We ran DFT (r2SCAN) on oxygen at the nitrogen position paired with germanium at the aluminum position in wurtzite AlN (charge -2, atom: Ge with 3 N at 2.11 to 2.52 Å and 2 Al at 2.70 Å, part of the defect) and found that its ground-state q_Bader(Ge) is -0.12 e.
When a wurtzite Al0.67Sc0.33N(0001) thin-film capacitor with its top and bottom W(110) electrodes shorted together (8 cation planes thick, ordered alloy with zigzag chains of the rarer cation, bcc W strained to fit the film, abrupt single-domain model, with 2/3 N added for each outermost cation at its top interface, polarized away from the top interface) is calculated with LDA on r2SCAN+rVV10 geometries (remark: not checked against measurements; an electrode reconstructed), the electron barrier shift ΔΦ_e at the upper interface (nonstoichiometric minus stoichiometric) is 0.82 eV.
We ran r2SCAN-D4//ωB97X-D3(BJ) on the exchange reaction WBr5(g) + SiH2Cl2(g) → WHBr4(g) + SiHBrCl2(g) (remark: not checked against measurements; strong spin-orbit coupling is left out) and found that its activation enthalpy at 298 K relative to the separated reactants on the doublet surface is 52.4 kJ/mol.
We ran hybrid DFT (HSE06) on a Ta_HfV_S defect pair in a free-standing 1T-HfS2 monolayer (remark: a further charge may be stable) and found that its stable charge state at midgap Fermi level is 2 e, its most positive stable charge state is 2 e and its lowest stable charge state is 0.00 e.
When a substitutional sulfur atom paired with a substitutional carbon atom in diamond cubic Si (Fd-3m) (spin-polarized, total moment 1 μB at charge state +1 and 0 μB at charge state 0) is calculated with HISS, the total mass-weighted distortion ΔQ (+1/0) is 0.93 amu^½ Å and the peak atomic displacement for the +1/0 charge-state pair is 0.07 Å.
We ran TASK on r2SCAN geometries on Si:Zn (Fd-3m, [Zn] = 3.9×10²⁰ cm⁻³, 0.781% of Si sites) (periodically doped with neutral impurities, r2SCAN cell parameters from before doping, excluding SOC) (remark: not checked against measurements) and found that its computed undoped host band gap is 1.024 eV.
We ran rev-vdW-DF2 on O at the coincidence interface of Cu(111) with two sheets of 2H-MoS2 (one solute per 1.04 nm² of interface, lattice-matched at 19:12 surface cells with a 6.6° twist, mismatch strain of -0.2% and -0.2% taken up by MoS2) (remark: the same calculation in r2SCAN missed its lab check; an idealized interface, with no sites tried inside the MoS2; includes a transfer of charge that parted faces wouldn't have) and found that its change in ideal work of separation per segregant atom, Rice-Wang thermodynamic model, segregant on the MoS2 fracture surface (negative if embrittling) is 0.17 eV.
When the etch step H(g) → H (on the site's neighbour Si), with the surface's Si-Si parted (the first reaction of H• near the Ge-Si back bond of (*Ge)(*Si)(*SiH)GeH) on Si0.5Ge0.5(100)-(2×1), with one H on each dimer atom (near the site: one Si that starts bonded to Si at 2.34, Si at 2.36, Si at 2.39 and Ge at 2.40 Å, 1.22 nm² cell) is calculated with HSE06-D3(BJ)//r2SCAN+rVV10 with a ωB97M-V cluster correction (remark: not checked against measurements; one random arrangement of the alloy), the reaction energy ΔE_r (product relative to isolated reactants) is -0.97 eV.
When intact adsorbed AlCl3 on adsorbate-free Ge(100) with buckled Ge-Ge dimers in a p(2×2) arrangement (areal coverage of 0.78 per square nanometer) is calculated with r2SCAN on r2SCAN+rVV10 geometries, the adsorption-induced vacuum level shift ΔE_vac (relative to the surface without adsorbate) is 0.71 eV.
We ran DFT (r2SCAN) on cubic SrTiO3 (Pm-3m) doped with F on 2.08% of the O sites (1.0×10²¹ cm⁻³) (periodic arrangement of neutral dopant atoms, cell size and shape as in the undoped r2SCAN bulk) (remark: not checked against measurements; forms that distort the whole host were lower) and found that its shift of the Fermi level relative to the conduction band edge due to spin-orbit coupling (rigid-band undoped host, same electron count) is 0.010 eV.
When Si dangling-bond defect of the Si_2O≡Si type near the interface of HfSiO4 on Si(001) (0.6 Å into the Si from interface 2, the lower (001) face of Si against HfSiO4, total charge 0, reaction: Si-H + H2O → Si-OH + H2) is calculated with HSE06 + transition-state theory with a kT/h prefactor (remark: one path at one site in one model; not checked against measurements), the lg(k_f/s⁻¹), ZPE-corrected, at 125 °C is -5.7, the lg(k_f/s⁻¹), ZPE-corrected, at 400 °C is 2.1, the log10 of the backward rate constant in s⁻¹, including ZPE correction, at 125 °C is -4.9 and the log10 of the backward rate constant in s⁻¹, including ZPE correction, at 400 °C is 2.6.
When gaseous InBr (name: indium monobromide) is calculated with binary-encounter-Bethe (BEB) theory on G0W0 levels//ωB97X-D3(BJ) (remark: not checked against measurements), the electron-impact ionization rate constant (Maxwellian EEDF, T_e = 2 eV) is 5.6e-16 m³/s, the electron-impact ionization rate constant (Maxwellian EEDF, T_e = 3 eV) is 3.8e-15 m³/s, the electron-impact ionization rate constant (Maxwellian EEDF, T_e = 5 eV) is 2e-14 m³/s and the electron-impact ionization rate constant (Maxwellian EEDF, T_e = 10 eV) is 8.3e-14 m³/s.
When a Ga atom (bonded to 4 O at 1.80 to 1.87 Å) (the lower in coupling of 2 such) in gallium zinc oxide (amorphous, 1 Ga per 1 Zn) (melt-quench model no. 7, without defects) is calculated with r2SCAN with semicore states (remark: such values missed their lab check; a learned potential made the glass), the quadrupole interaction constant C_Q of the ⁷¹Ga nucleus is -25.9 MHz.
When the recoil ejection of MgF from the surface of initially bare MgO(100), then modified (O replaced by 2 F: 5.7 per nm²) (kick along the outward normal to the group MgF as a whole with ligands that it shared with its neighbours, which has 1 Mg-O, 3 Mg-F and 2 F-Mg bonds to the surface and whose Mg lies 0.16 Å below the highest atom, 1.41 nm² cell at 0 K, one trajectory after a recoil of 16.85 eV) is calculated with r2SCAN molecular dynamics, the normal component of the MgF kinetic energy after 50.87 fs is 5.80 eV, the normal component of the MgF kinetic energy after 61.46 fs is 4.48 eV, the normal component of the MgF kinetic energy after 73.65 fs is 3.21 eV, the normal component of the MgF kinetic energy after 89.45 fs is 2.00 eV, the normal component of the MgF kinetic energy after 108.72 fs is 1.20 eV and the normal component of the MgF kinetic energy after 131.62 fs is 0.85 eV.
We ran LAK on r2SCAN geometries on an In atom (neighbours O at 2.08, 2.16, 2.20, 2.34 and 2.43 Å; H at 1.84 Å; nearest metal Ga at 3.19 Å; 1.84 Å from the defect) at an O vacancy holding one H (charge -1; as H on metal; the missing O was bonded to 1 In, 2 Ga and 1 Zn; nearest metals Zn at 2.1 Å, In at 2.2 Å, Ga at 2.2 Å, Ga at 2.8 Å and Zn at 3.1 Å) in amorphous In-Ga-Zn oxide (In:Ga:Zn = 1:4:1) (remark: such values missed their lab check, which had only other elements; a learned potential made the glass; it may ionize in a larger cell; metals trap two of the electrons, and in HSE06 such forms are almost never as stable as charge +1) and found that its quadrupole coupling constant C_Q of ¹¹⁵In is 338 MHz and its asymmetry η_Q of the quadrupole coupling tensor is 0.27.
When an In atom (neighbours O at 2.09, 2.14, 2.14, 2.18, 2.19 and 2.47 Å; nearest metal In at 3.24 Å; 4.74 Å from the defect) at an O vacancy with one H 3.4 Å away (charge 0; as H on metal; the missing O was bonded to 2 In and 1 Ga; the metals nearest to the vacant site are In at 2.0 Å, In at 2.1 Å, In at 3.4 Å, In at 3.5 Å and In at 3.7 Å) in amorphous In-Ga oxide (In:Ga = 3:1) is calculated with DFT (r2SCAN) (remark: a learned potential made the glass; this form is never the stable one in HSE06), the l = 0 component of the spin population in the atom's PAW augmentation sphere is 0.002 electrons, the p-orbital spin population in the atom's PAW sphere is 0.001 electrons and the on-site d spin population (PAW sphere) is 0.002 electrons.
When Ag on Si's site in α-quartz SiO2 (P3221) (charge +1, spin 1, about C1 symmetry, nucleus: O with 2 Si at 1.60 to 1.62 Å, 5.35 Å from the atom with the most spin) is calculated with r2SCAN on HSE06 geometries (remark: a lower, rearranged state exists; may be spin-contaminated; in a test radical the isotropic part was over 25% off the all-electron value), the isotropic ¹⁷O hyperfine constant A_iso is -2.31 MHz and the uniaxial hyperfine constant b of the oxygen-17 nucleus (A∥ = a + 2b) is -5.80 MHz.
We ran hybrid DFT (HSE06) on Mg on Ga's site with added H near the interface of Si3N4 on the polar faces of Al0.25Ga0.75N (3.1 Å into Al0.25Ga0.75N from its metal-face (0001) plane, which forms interface 1 with Si3N4) (remark: one site in one model; its depth differs with its charge; not checked against measurements) and found that its energy of reaction for passivation, with the atomic chemical potential fixed by H2 molecules and E_F at the centre of the Al0.25Ga0.75N band gap (negative if energy is released) is -1.39 eV.
When cleavage along the (100) plane of Hf1 Si2 (Cmcm) (C49-type (c < a < b setting), cleavage splitting one atomic layer between both surfaces, terminations of 1 Hf + 1 Si and 1 Hf + 3 Si per surface cell) is calculated with DFT (r2SCAN) (remark: not checked against measurements; r2SCAN probably overstates the clean faces' magnetism; this cut was chosen for its relaxed work, and a flat one may break fewer bonds), the rigid decohesion energy (sum over both surfaces, no relaxation) is 4.42 J/m^2, the maximum traction under rigid separation is 26.9 GPa, the critical opening δ_c at peak cohesive stress is 0.6 Å and the ideal work of separation per severed bond (no relaxation) is 0.73 eV.
When the reaction Sn-O + H2 → Sn-H + H-O of one molecule with one Sn-O bond in a-ZnSnO3 (one scissile bond of 1.96 Å chosen for a low-energy product, 5 O around the attacked Sn, 1 Sn and 2 Zn around the leaving O at 110° and 112° to the scissile bond) is calculated with PBE0-D3(BJ) on r2SCAN+rVV10 geometries (remark: barely checked against measurements; a learned potential made the glass; other bonds change too; probably about 0.2 eV too low, to judge by coupled cluster on molecules; the search is unsure in glasses with a metal; reducing the cations instead may be far more favourable; the attacked bond doesn't fully break), the relative TS energy ΔE_TS (w.r.t. the gas-phase reactant and guest-free glass) is 1.50 eV and the reaction barrier measured from the molecule's most stable state beside the bond is 0.94 eV.
When a native oxygen interstitial paired with hafnium at the gallium position in β-Ga2O3 (C2/m) (charge 0, spin 1/2, on the Ga site with 6 O at a mean 2.00 Å, about C1 symmetry, nucleus: Hf with 7 O at 2.04 to 2.22 Å, part of the defect, 2.08 Å from the atom with the most spin) is calculated with PBEsol on HSE06 geometries (remark: this charge is never the stable one), the Voronoi atomic spin population ρ is -0.008 electrons.
We ran hybrid DFT (HSE06) on an adatom of Sn on free-standing monolayer 1T-PtSe2 (remark: depends on the cell's size; a hybrid suits the metal reservoir poorly; not checked against measurements) and found that its formation enthalpy of the neutral defect relative to α-Sn is 1.28 eV.
When the first transition state in the aqueous cleavage of the Si-N bond of SiH(OH)2-NHSiH3 (a cluster model of silicon nitride) by HF with H3PO4 (3 further explicit waters, etchant at 1 mol/L, its parts already together, associative path; at this point: Si-F forms and 2 H transfers) is calculated with ωB97M-V/SMD//B3LYP-D4, the bond order (Wiberg) of the Si–N linkage to the departing fragment is 0.51, the charge of the central Si in Knizia's intrinsic atomic orbital scheme is 1.61 e, the IAO atomic charge on the departing N atom is -0.96 e and the WBI(Si–F, forming) is 0.18.
We ran optB88-vdW//rev-vdW-DF2 on adsorbed SiH3N(CH3)2 → adsorbed SiH2N(CH3)2 + adsorbed H on Co/Si-terminated CoSi(100) bearing 3.2 Me-amd ligands per nm² (1.56 nm² cell, Me-amd: N,N'-dimethylacetamidinate) (remark: the same calculation in rev-vdW-DF2 missed its lab check on clean surfaces' barriers; the layer has a lower arrangement that the search missed; the clean surface's cell may differ in width) and found that its TS energy shift, covered minus clean surface, gas-referenced is 1.56 eV.